## SiO₂(101) (α-cristobalite, 4.9 single silanols/nm²), band of the bend of CH bonded to two C and Zr (mixed with the rock of CH3 bonded to N; the 3rd highest in wavenumber of 6 such; 2 modes per cell) at the reacting site after the step O-SiMe3* + ZrCp(NMe2)3 → O-Zr(C5H5)(NMe2)2* + SiMe3(NMe2) (earlier: SiMe3(NMe2) binds at O-H and loses NMe2 as HNMe2), 1.6 nm² cell
r²SCAN+rVV10 results
remark: the product may have lower forms
proportion of the band due to the named motion: 51 %